TaW4Si10 in I4/mmm | DFT (LDA) | average DOS within approximately ±0.4 eV of the Fermi level: 0.175 states/eV per atom
trigonal HgZn$_2$S$_2$Se in P3m1, (11$\bar{2}$0) slab, d$_{slab}$ = 6.0 Å | DFT-HSE06 | calculated E$_{gap}$: 2.55 eV
orthorhombic Pd$_3$In in Pmmn | r2SCAN+SOC | mean atomic volume: 16.0 Å3/atom
zincblende CdS in F$\bar{4}$3m, $\mathrm{Sb_{Cd}}$, site fraction 1/16 | DFT-r2SCAN | energy of substitution: 3.31 eV
tetragonal YCuBC in P4/nmm, (100) slab, d$_{slab}$ = 3.5 Å | r2SCAN+rVV10 (remark: doubtful: it includes the strain energy of another functional's geometry) | γ$_{surf}$: 2.10 J/m^2
orthorhombic ordered Ta$_{1.5}$Nb$_{2.5}$W$_3$ in Amm2 | WC | average DOS within approximately ±0.4 eV of the Fermi level: 0.826 states/eV per atom
Pd6Zn2B in Fm-3m, (111) surface, 4.6 Å film | BEEF-vdW (remark: doubtful: it includes the strain energy of another functional's geometry) | γ$_{surf}$: 1.21 J/m^2
monoclinic ordered AlP$_{0.6}$As$_{0.4}$ in Cm, (010) slab, d$_{slab}$ = 7.8 Å | DFT-HSE06 | calculated minimum direct energy gap: 2.174 eV
orthorhombic Mg$_2$Cd$_3$STe$_4$ in Imm2 | DFT-PBEsol | electron effective mass m*: 0.12 mₑ
B11 TiAu in P4/nmm, Re substituting for Au, 1 in 16 | MACE-MPA-0 (machine-learned potential) | energy of substitution: 1.40 eV
orthorhombic SrCaZnAs$_2$ in Cmc2$_1$, $\mathrm{Sb_{As}}$ (6-fold site), site fraction 1/12 | HISS+SOC | calculated widest band gap in the vicinity of the Fermi level: 1.474 eV | calculated HOMO-LUMO gap: 1.474 eV
tetragonal MgTiZn$_2$ in P4/mmm, $\mathrm{Hg_{Zn}}$, site fraction 1/16 | DFT-HSE06 | average DOS within approximately ±0.4 eV of the Fermi level: 0.419 states/eV per atom
tetragonal Hf$_5$Ru$_4$Ni in P4/mmm | r2SCAN+rVV10 | formation energy: -0.75 eV atom⁻¹
cubic TiRuRhAl in F$\bar{4}$3m, (110) slab, d$_{slab}$ = 4.3 Å | DFT-r2SCAN | γ$_{surf}$: 2.49 J/m^2
SiSn in P4322, (001) surface, 8.9 Å film, hydrogen-capped | MS-B86bl | E$_{vac}$ − E$_{VBM}$: 4.98 eV
tetragonal V$_3$Ni$_2$ in I4/mmm | SCAN+rVV10 | calculated E$_{gap}$: 0.00 eV
tetragonal Zr$_2$Co$_2$Sn in P4/mbm, (100) slab, d$_{slab}$ = 3.5 Å | DFT-HSE06 | calculated E$_{gap}$: 0.00 eV
stannite Cu2HgSiTe4 in I-42m, Ag substituting for Si, 1 in 5 | DFT-r2SCAN | lattice parameter a: 6.132 angstrom | c-axis length: 11.98 angstrom | average distance from the dopant site to its 4 nearest neighbors: 2.714 angstrom | change in cell volume per atom: 0.561 %
monoclinic PtPdNi$_2$Ge$_4$ in Pm | MACE-MPA-0 (machine-learned potential) | Voigt–Reuss–Hill shear modulus: 45.67 GPa | modulus of elasticity (Hill average): 121.8 GPa | polycrystalline Poisson's ratio ν (Hill average): 0.334 | longitudinal sound velocity v$_l$ (polycrystalline): 4.355 km/s | shear sound speed (polycrystalline): 2.176 km/s | Debye characteristic temperature from elastic data: 293.0 K
orthorhombic ordered Mg$_{0.5}$Zn$_{0.5}$O in Pmma, (100) slab, d$_{slab}$ = 19.1 Å | HSE12 | calculated E$_{gap}$: 4.53 eV; vs experiment: Mg0.5Zn0.5O (alloy): band gap 4.5 eV (film)
EuCrO$_3$, film, in (001) orientation,, ≈8-Å-thick layer | DFT-HSE06 (remark: not the ground state) | maximum site-projected spin moment: 6.101 μB
CeSI in Pbca, (001) surface, 7.4 Å film | DFT-PBEsol | avg. NN distance r$_{NN}$: 2.789 angstrom | vertical distance between the film's topmost and bottommost nuclei: 7.058 angstrom | shortest interatomic contact: 2.561 angstrom
rhombohedral ordered In$_{0.25}$Al$_{0.75}$Sb in R3m | DFT-HSE06 | lattice parameter a: 4.427 angstrom | c-axis length: 43.43 angstrom | ρ$_{calc}$: 4.615 g/cm³ | avg. NN distance r$_{NN}$: 2.686 angstrom | shortest interatomic contact: 2.661 angstrom
rhombohedral SrCaPI in R3m, neutral $\mathrm{v_{Sr}}$, 28-atom supercell, referenced to the pure elements | DFT-PBEsol | E$_{form}$: 4.86 eV